a-InGaZnO₄ cooled at a rate of 270 × 10¹² K/s, Ga atom (bonded to 4 O; 3.05 Å from the defect) at an O vacancy (charge +2; the missing O was bonded to 2 In and 2 Zn; nearest metals Zn at 1.6 Å, Zn at 1.9 Å, In at 2.5 Å, In at 2.6 Å and Ga at 3.0 Å)
functional: LAK on r2SCAN geometries
remark: such values missed their lab check; a learned potential made the glass; includes a lasting rearrangement of the glass
⁷¹Ga quadrupolar coupling constant C_Q: 12.6 MHz

bridged organosilica glass (SiCOH) with 25% CH₂ and 75% O bridges (simulated as Si₃₂C₁₆O₄₈H₃₂), one CO2 molecule, at one cell's bottleneck, in a ring of 8 Si and 8 O atoms, centred 2.13 Å from the nearest atom of the undisturbed glass, closest contact O to H 2.10 Å, at the transition state
functional: r2SCAN+rVV10
remark: the glass is a bond-switching model
rigid-host harmonic ω_max of the guest: 2420 cm⁻¹
harmonic vibrational frequency of the guest's 2nd highest mode with the glass atoms frozen: 1360 cm⁻¹
rigid-host harmonic frequency ω of guest mode 3 (in descending order of frequency): 630 cm⁻¹
harmonic vibrational frequency of the guest's 4th highest mode with the glass atoms frozen: 630 cm⁻¹
harmonic vibrational frequency of the guest's 5th highest mode with the glass atoms frozen: 210 cm⁻¹
harmonic vibrational frequency of the guest's 6th highest mode with the glass atoms frozen: 190 cm⁻¹

adsorbate-free Mo(110), C atom (bonded to 2 O, and to 2 Mo of the surface) of intact adsorbed CO2, 0.89 nm⁻² coverage
functional: PBEsol ΔSCF on r2SCAN+rVV10 geometries
remark: at best metastable, as a reacted form is lower
C 1s core-level binding energy relative to E_F (calibrated against one experimental peak): 285.74 eV

an adlayer of MoCp on Si-terminated hexagonal MoSi2(10-11), 1.78 nm² cell
functional: r2SCAN+rVV10//rev-vdW-DF2
remark: not checked against measurements; the surface itself rearranges; may be far too high, as forms that rebuild the surface were set aside
E_f per adsorbate at 3.9 nm⁻² (average, referenced to Mo(s), CH₄(g) and H₂(g)): 5.23 eV